formula  symmetry  functional  result
tetragonal Ti$_{6}$Ga$_{2}$N  #123  r2SCAN  nearest neighbours (Ti–N) 2.05 Å; nearest neighbours (Ti–Ti) 2.79 Å; nearest neighbours (Ti–Ga) 2.84 Å
La3ZnIn  Cmcm  r2SCAN  nearest neighbours (La–Zn) 3.27 Å; nearest neighbours (La–In) 3.32 Å
monoclinic Fe$_{2}$Pd$_{5}$Pt$_{2}$  #12  r2SCAN  nearest neighbours (Fe–Pt) 2.66 Å; nearest neighbours (Fe–Pd) 2.68 Å; nearest neighbours (Pd–Pd) 2.68 Å
V12IrSi3  Pmmm  r2SCAN  nearest neighbours (V–V) 2.28 Å; nearest neighbours (V–Si) 2.60 Å; nearest neighbours (V–Ir) 2.61 Å
triclinic C$_{13}$H$_{15}$Fe$_{2}$O$_{6}$PS$_{2}$  #2  r²SCAN+rVV10  nearest neighbours (H–C) 1.09 Å; nearest neighbours (C–O) 1.15 Å; nearest neighbours (Fe–C) 1.73 Å; nearest neighbours (C–P) 1.81 Å; nearest neighbours (C–S) 1.86 Å
hexagonal Mg$_{2}$Cr$_{3}$O$_{8}$  #186  r²SCAN+U  nearest neighbours (Cr–O) 1.85 Å; nearest neighbours (Mg–O) 1.95 Å
trigonal CsKPuCl$_{6}$  #163  r²SCAN+rVV10  nearest neighbours (Pu–Cl) 2.60 Å; nearest neighbours (K–Cl) 3.12 Å; nearest neighbours (Cs–Cl) 3.41 Å
orthorhombic ordered Cs$_{0.5}$Li$_{0.5}$CeS$_{2}$  #63  r²SCAN+rVV10  nearest neighbours (Li–S) 2.41 Å; nearest neighbours (Ce–S) 2.82 Å; nearest neighbours (Cs–S) 3.47 Å
tetragonal ordered CaIn$_{0.5}$Ga$_{0.5}$  #123  r2SCAN  nearest neighbours (Ca–Ga) 3.17 Å; nearest neighbours (Ca–In) 3.32 Å
monoclinic C$_{16}$H$_{16}$Se$_{4}$  #14  r²SCAN+rVV10  nearest neighbours (C–H) 1.09 Å; nearest neighbours (C–C) 1.23 Å; nearest neighbours (C–Se) 1.81 Å
FeHf8Te6  Pmmn  r2SCAN  nearest neighbours (Fe–Hf) 2.59 Å; nearest neighbours (Hf–Te) 2.85 Å
monoclinic BaAu$_{4}$Ge$_{2}$  #12  r2SCAN  nearest neighbours (Au–Ge) 2.59 Å; nearest neighbours (Ba–Au) 3.29 Å